Calculated properties

crystal & system & theory & remark & result \\
\hline
the aqueous cleavage of the Si-O bond of SiF3-OSiH3 (a cluster model of SiO2) by water & 1 further explicit water, in pure water, associative path & LC-ωPBE-D3(BJ)/SMD//B3LYP-D4 & this method missed its lab check & free energy of the pre-reaction complex with respect to the isolated reactants at 25 °C 21.1 kJ/mol; Gibbs free energy of the first intermediate (adduct) relative to the separated reactants at 25 °C 15.4 kJ/mol; ΔG‡ of TS2 (2 H transfers) measured from the separated reactants at 25 °C 52.3 kJ/mol; G(INT2, adduct) − G(separated reactants) at 25 °C 28.1 kJ/mol; G$_{rel}$ of the 3rd TS (Si-O bond-breaking step, T = 25 °C, zero at isolated reactants) 36.1 kJ/mol; Gibbs free energy of the product complex relative to the separated reactants at 25 °C 25.2 kJ/mol \\
the aqueous oxidation of the Si-Si bond of Si(OH)3-SiH2CH3 (a cluster model of carbon-doped silicon) by HO2⁻ & 3 further explicit waters, etchant at 1 mol/L, multistep oxidation & ωB97M-V/C-PCM//B3LYP-D4 & this method missed its lab check & free energy of the pre-reaction complex with respect to the isolated reactants at 25 °C -16.4 kJ/mol; Gibbs free energy of the first transition state (Si-O bond formation) relative to the separated reactants at 25 °C 21.0 kJ/mol; Gibbs free energy of the intermediate (adduct) relative to the separated reactants at 25 °C -2.9 kJ/mol; second transition-state free energy at 25 °C for silicon–oxygen bond formation with hydrogen transfer and cleavage of the Si–Si and O–O bonds, referenced to infinitely separated reactants 20.9 kJ/mol; Gibbs free energy of the product complex relative to the separated reactants at 25 °C -575.7 kJ/mol \\
aqueous cleavage of the Si-N bond of Si(SiH3)3-NHSiH3 (a cluster model of silicon-rich nitride) by water & 3 additional explicit water molecules, pure water, associative mechanism & ωB97M-V/C-PCM//B3LYP-D4 & this method missed its lab check & free energy of the pre-reaction complex with respect to the isolated reactants at 25 °C 29.3 kJ/mol; Gibbs free energy of the intermediate (adduct) relative to the separated reactants at 25 °C 112.0 kJ/mol; Gibbs free energy of the product complex relative to the separated reactants at 25 °C 3.9 kJ/mol \\
the aqueous cleavage of the Si-Si bond of Si(SiH3)3-SiH3 (a cluster model of silicon) by water (helped by H3PO4) & 3 further explicit waters, etchant at 1 mol/L, associative path & ωB97M-V/SMD//B3LYP-D4 & this method missed its lab check & free energy of the pre-reaction complex with respect to the isolated reactants at 25 °C 25.0 kJ/mol; Gibbs free energy of the first intermediate (adduct) relative to the separated reactants at 25 °C 156.8 kJ/mol; ΔG‡ of TS2 (Si–Si scission, 25 °C) measured from the separated reactants 173.4 kJ/mol; Gibbs free energy of the second intermediate (bond cleaved, new group on the central atom) relative to the separated reactants at 25 °C 162.1 kJ/mol; Gibbs free energy of the product complex relative to the separated reactants at 25 °C -9.9 kJ/mol \\
Si–Si bond rupture in aqueous medium with NH$_{2}$O⁻ as the etching species (silicon represented by the cluster SiH$_{2}$(OH)–SiH$_{3}$) & extra explicit waters: 3, etchant: 1 M, mechanism: associative & DLPNO-CCSD(T)/CBS//B3LYP-D4 plus ωB97M-V/SMD solvation & this method missed its lab check & free energy of the pre-reaction complex with respect to the isolated reactants at 25 °C -19.1 kJ/mol; Gibbs free energy of the first transition state (Si-O bond formation) relative to the separated reactants at 25 °C 12.8 kJ/mol; Gibbs free energy of the first intermediate (adduct) relative to the separated reactants at 25 °C -11.4 kJ/mol; ΔG‡ of TS2 (Si–Si scission, 25 °C) measured from the separated reactants 13.6 kJ/mol; Gibbs free energy of the second intermediate (bond cleaved, new group on the central atom) relative to the separated reactants at 25 °C -5.1 kJ/mol; free energy of the third activated complex (H transfer) relative to the sum of the individual reactant free energies at 25 °C -1.7 kJ/mol \\
Ga(OH)$_{2}$(H$_{2}$O)-PH$_{2}$ + H$_{2}$O$_{2}$ reaction in water (Ga–P bond oxidation, cluster model of GaP) & stepwise oxidation, etchant concentration 1 mol/L, no extra explicit H2O & r2SCAN-D4/SMD//B3LYP-D4 & this method missed its lab check; includes the metal's uptake of water; the metal may hold too few waters & free energy of the pre-reaction complex with respect to the isolated reactants at 25 °C 0.5 kJ/mol; Gibbs energy of the first transition state relative to the separated reactants (Ga-O forms, Ga-O breaks and H transfer, 25 °C) 48.6 kJ/mol; Gibbs free energy of the first intermediate (bond intact, new non-water ligand on the metal) relative to the separated reactants at 25 °C 1.3 kJ/mol; ΔG‡ of TS2 (3 H transfers) measured from the separated reactants at 25 °C 66.6 kJ/mol; free energy of intermediate 2, with the bond unbroken and a new non-aqua ligand on the metal centre, relative to the isolated reactants at 25 °C 14.4 kJ/mol; Gibbs energy of the third transition state relative to the separated reactants (P-O forming, Ga-P breaking, O-O breaking and H transfer, 25 °C) 40.2 kJ/mol \\
HF-facilitated hydrolytic rupture of the boron–fluorine bond of [BF$_{3}$-F]⁻ under aqueous conditions & with 3 extra water molecules treated explicitly, 1 mol L⁻¹ etchant, direct pathway involving no adduct & PBE0-D3(BJ)/SMD//B3LYP-D4 & this method missed its lab check & free energy of the pre-reaction complex with respect to the isolated reactants at 25 °C 26.5 kJ/mol; ΔG(TS) vs. isolated reactants at 25 °C (B–O formation, B–F scission, 3 H transfers) 146.6 kJ/mol; Gibbs free energy of the product complex relative to the separated reactants at 25 °C 42.5 kJ/mol \\
aqueous-phase scission of the molybdenum–oxygen bond in MoO$_{2}$(OH)-OMoO$_{2}$OH (a molecular model for MoO$_{3}$) by the HF$_{2}$⁻ ion & 1 further explicit water, [etchant] = 1 M, path with the metal binding the incoming group first & PBE0-D3(BJ)/SMD//B3LYP-D4 & this method missed its lab check; includes the metal's uptake of water; the metal may hold too few waters; with so few waters the separated reactants lie too high, so the etchant seems too reactive; forms with a further bridge, which can be much lower, were left out & free energy of the pre-reaction complex with respect to the isolated reactants at 25 °C -22.0 kJ/mol; G$_{rel}$ of the Mo–F bond-forming, H-transfer transition state TS1 (25 °C, zero at separated reactants) 0.0 kJ/mol; Gibbs free energy of the first intermediate (bond intact, new non-water ligand on the metal) relative to the separated reactants at 25 °C -27.5 kJ/mol; Gibbs free energy of TS2 (Mo–F bond formation with H transfer) relative to the separated reactants at 25 °C -17.1 kJ/mol; free energy of intermediate 2, with the bond unbroken and a new non-aqua ligand on the metal centre, relative to the isolated reactants at 25 °C -34.4 kJ/mol; free energy of the third transition state (Mo-O bond breaking with hydrogen transfer) with respect to the isolated reactants at 25 °C -7.9 kJ/mol \\
aqueous hydrolysis by water of the Ti-O bond in the titanium silicate cluster model Ti(OSiH$_{3}$)$_{2}$(OH)-OSiH$_{3}$ & extra explicit H2O: 3, medium: pure water, reaction: hydrolysis & LC-ωPBE-D3(BJ)/SMD//B3LYP-D4 & this method missed its lab check; includes the metal's uptake of water; the metal may hold too few waters; forms with a further bridge, which can be much lower, were left out & free energy of the pre-reaction complex with respect to the isolated reactants at 25 °C 23.0 kJ/mol; relative Gibbs free energy of the Ti–O cleavage TS at 25 °C (separated reactants = 0) 52.1 kJ/mol; Gibbs free energy of the product complex relative to the separated reactants at 25 °C 34.6 kJ/mol \\
the aqueous cleavage of the In-O bond of In(OH)2(H2O)-OIn(OH)2(H2O) (a cluster model of In2O3) by HF2⁻ with NH4⁺ & 3 further explicit waters, etchant at 1 mol/L, its parts already together, a path on which the metal first binds the new group & ωB97M-V/SMD//B3LYP-D4 & this method missed its lab check; includes the metal's uptake of water; the metal may hold too few waters; forms with a further bridge, which can be much lower, were left out & free energy of the pre-reaction complex with respect to the isolated reactants at 25 °C -74.8 kJ/mol; Gibbs free energy of the first intermediate (bond intact, new non-water ligand on the metal) relative to the separated reactants at 25 °C -90.6 kJ/mol; Gibbs free energy change ΔG on going from the separated reactants to the second TS (In–F bond formation) at 25 °C -61.9 kJ/mol; free energy of intermediate 2, with the bond unbroken and a new non-aqua ligand on the metal centre, relative to the isolated reactants at 25 °C -93.2 kJ/mol; G$_{rel}$ of the 3rd TS (In-O bond-breaking step, T = 25 °C, zero at isolated reactants) -55.5 kJ/mol \\
aqueous cleavage of the Si-O bond of Si(SiH3)3-OH (a cluster model of silicon) by OH⁻ & extra explicit waters: 3, etchant: 1 M, mechanism: associative & LC-ωPBE-D3(BJ)/SMD//B3LYP-D4 & this method missed its lab check & free energy of the pre-reaction complex with respect to the isolated reactants at 25 °C -13.8 kJ/mol; G$_{rel}$ of the Si–O bond-forming, H-transfer transition state TS1 (25 °C, zero at separated reactants) 37.8 kJ/mol; Gibbs free energy of the intermediate (adduct) relative to the separated reactants at 25 °C 25.4 kJ/mol; Gibbs free energy change ΔG on going from the separated reactants to the second TS (Si–O scission) at 25 °C 43.2 kJ/mol; Gibbs free energy of the product complex relative to the separated reactants at 25 °C -10.4 kJ/mol \\
wet-etch step in which H$_{3}$PO$_{4}$ in water breaks the Ga-O bond of the Ga$_{2}$O$_{3}$ cluster model Ga(OH)F(H$_{2}$O)-OGa(OH)$_{2}$(H$_{2}$O) & 3 additional explicit waters, etchant concentration 1 mol/L, via initial coordination of the entering group to the metal & ωB97M-V/SMD//B3LYP-D4 & this method missed its lab check; includes the metal's uptake of water; the metal may hold too few waters; forms with a further bridge, which can be much lower, were left out & free energy of the pre-reaction complex with respect to the isolated reactants at 25 °C -52.1 kJ/mol; Gibbs free energy of the first transition state (Ga-O bond formation) relative to the separated reactants at 25 °C -24.8 kJ/mol; ΔG of the intermediate vs. separated reactants (bond intact, new ligand other than H2O on the metal, 25 °C) -69.0 kJ/mol; Gibbs free energy change ΔG on going from the separated reactants to the second TS (Ga–O scission) at 25 °C -11.7 kJ/mol; Gibbs free energy of the product complex relative to the separated reactants at 25 °C -57.9 kJ/mol \\
water-only wet etch step on an oxidized W nitride surface (cluster WO$_{2}$(OH)-NHWO$_{2}$OH, W-N bond hydrolyzed) & extra explicit H2O: 3, medium: pure water, reaction: hydrolysis & LC-ωPBE-D3(BJ)/SMD//B3LYP-D4 & this method missed its lab check; includes the metal's uptake of water; the metal may hold too few waters; forms with a further bridge, which can be much lower, were left out & free energy of the pre-reaction complex with respect to the isolated reactants at 25 °C -63.6 kJ/mol; relative Gibbs free energy of the W–N cleavage TS at 25 °C (separated reactants = 0) -33.8 kJ/mol; Gibbs free energy of the product complex relative to the separated reactants at 25 °C -110.9 kJ/mol \\
the aqueous cleavage of the Si-O bond of SiH2(GeH3)-OH (a cluster model of SiGe) by water & 3 further explicit waters, in pure water, associative path & ωB97M-V/SMD//B3LYP-D4 & this method missed its lab check & free energy of the pre-reaction complex with respect to the isolated reactants at 25 °C 15.6 kJ/mol; Gibbs free energy of the intermediate (adduct) relative to the separated reactants at 25 °C 93.5 kJ/mol; Gibbs free energy of the product complex relative to the separated reactants at 25 °C 14.7 kJ/mol \\
GeH$_{2}$(OH)-SGeH$_{3}$ + H$_{2}$O$_{2}$ reaction in water (Ge–S bond oxidation, cluster model of GeS$_{2}$) & extra explicit H2O: 3, etchant: 1 mol/L, reaction type: multistep oxidation & r2SCAN-D4/SMD//B3LYP-D4 & this method missed its lab check & free energy of the pre-reaction complex with respect to the isolated reactants at 25 °C 17.0 kJ/mol; free energy of TS1 with respect to the isolated reactants, S-O bond formation plus O-O rupture, 25 °C 85.2 kJ/mol; Gibbs energy of the first intermediate relative to the separated reactants (with the bond whole after the oxidant has split, 25 °C) -73.6 kJ/mol; ΔG‡ of TS2 (2 H transfers) measured from the separated reactants at 25 °C -71.2 kJ/mol \\
aqueous Si-O bond rupture in the Si(OH)$_{3}$-OSi(NH$_{2}$)$_{3}$ cluster model of Si oxynitride with HF as the etching species & extra explicit waters: 3, etchant: 1 M, mechanism: associative & PBE0-D3(BJ)/SMD//B3LYP-D4 & this method missed its lab check & free energy of the pre-reaction complex with respect to the isolated reactants at 25 °C -21.2 kJ/mol; Gibbs free energy of the first transition state (Si-F bond formation) relative to the separated reactants at 25 °C 22.3 kJ/mol; Gibbs free energy of the intermediate (adduct) relative to the separated reactants at 25 °C -2.2 kJ/mol; Gibbs free energy change ΔG on going from the separated reactants to the second TS (Si–O scission) at 25 °C 28.4 kJ/mol; Gibbs free energy of the product complex relative to the separated reactants at 25 °C -4.4 kJ/mol \\